Computed values

Task: estimate the PET-MAD-S 1.6 (machine-learned potential) result for a (1 0 0)-oriented orthorhombic SrInP surface (Pnma) (11.1 Å thin film).
Answer: surface energy γ 0.92 J/m2

Q: What does SCAN+rVV10 give for a (1 0 0)-oriented monoclinic Rh₃Sn₄ surface (C2/m) (12.5 Å thin film)?
A: The D(E) averaged from about 0.2 eV below to about 0.2 eV above EF is 0.448 states/eV per atom.

Q: What does DFT-PBEsol give for the V(Cu)⁰ defect (12-fold site) in monoclinic SrCu₁₂ (C2/m) (calculated in a cell of 26 atoms)?
A: The D(E) averaged from about 0.4 eV below to about 0.4 eV above EF is 0.337 states/eV per atom.

Q: What does AM05 give for a (1 1 0)-oriented monoclinic Ca₂Ta₂O₇ surface (C2/m) (5.4 Å thin film)?
A: The ionization energy is 6.46 eV.

Q: What does DFT-PBEsol give for a (1 0 0)-oriented tetragonal Ir₃CuZn₄ surface (I4/mmm) (10.5 Å thin film)?
A: The surface energy γ is 1.89 J/m2.

Q: What does hybrid DFT (HSE06) give for Ba3La6Co2Cu (P-31m)?
A: The E_f is 0.08 eV/atom.

Q: What does hybrid DFT (HSE06) give for the Sn(Al) defect (next to 6 Al, 3 Ta and 3 Ti) in rhombohedral Ti₃Ta₂Al₂C₃ (R3m) (1 out of 8)?
A: The D(E) averaged from about 0.4 eV below to about 0.4 eV above EF is 0.262 states/eV per atom.

Task: estimate the DFT-PBEsol result for the (001) surface of AgSbS2 (P2/c) (5.4 Å film).
Answer: electron affinity 4.16 eV